First-principles data

At the HSE06 ΔSCF on r²SCAN+rVV10 geometries level, an F atom (bonded to N; one of 3 alike) of intact adsorbed NF3 on bare anatase TiO2(101) (coverage 0.86 per nm²) (remark: not checked against measurements; at best metastable, as a reacted form is lower; less sure, as electrons probably drifted into a level that the hole pulls down) shows a F 1s binding energy shift relative to F bonded to N in gas-phase NF3 of -0.69 eV.
According to r²SCAN ΔSCF on r²SCAN+rVV10 geometries, an F atom (bonded to 3 Co of the surface; one of 2 alike) of reacted SF4 (split into F2S (on Co) and 2 × F (on Co)) on clean Co(0001) (coverage 1.19 × 10¹⁴ cm⁻²) (remark: not checked against measurements; other products may be lower) has a ΔEB(F 1s) + Φ(adsorbate-free surface), relative to the average over 4 F bonded to S in gaseous SF4 of -5.16 eV, an initial-state part of the F 1s shift (relative to F bonded to S in gaseous SF4, a mean over 4 such atoms, after adding the adsorbate-free surface's work function) of -1.38 eV and a final-state (screening) part of the F 1s shift (relative to F bonded to S in gaseous SF4, a mean over 4 such atoms, after adding the adsorbate-free surface's work function) of -3.78 eV.
According to HSE06 ΔSCF on r²SCAN+rVV10 geometries, an F atom (in C4HF5; bonded to C; F-C 1.39 Å; one of 3 alike) of reacted hexafluorobutadiene (split into C4HF5 (with H from the slab, on N) and F (with no bond to the surface)) on (3NH2 + NH3)/AlN(0001) with one adsorbate on each top-layer Al (coverage 1.00 × 10¹⁴ cm⁻²) (remark: not checked against measurements; the slab has an unscreened polarization field; other products may be lower) has an EB(F 1s) minus mean EB of the 6 F bonded to C in gaseous C4F6 of -4.34 eV.
At the PBEsol ΔSCF on r²SCAN+rVV10 geometries level, an F atom (in F4S, which has no bond to the surface; bonded to S; accepting an H bond from O; one of 2 alike) of reacted SF6 (split into F4S (with no bond to the surface) and 2 × F (on Si)) on (OH + H)/Si0.5Ge0.5(100) (Si–OH and Ge–H on each dimer, alternate sides of the row) (coverage 0.82 × 10¹⁴ cm⁻²) (remark: not checked against measurements; one random arrangement of the alloy; other products may be lower; less sure, as electrons probably drifted into a level that the hole pulls down) shows a F 1s binding energy shift relative to F bonded to S in gas-phase SF6 of -4.82 eV.